Calculated properties

Q: What does ωB97M-V without VV10//ωB97X-D3(BJ) give for gaseous SiMe2 (name: dimethylsilicon) (remark: not checked against measurements)?
A: The α_iso (static, electronic) is 9.21 Å3.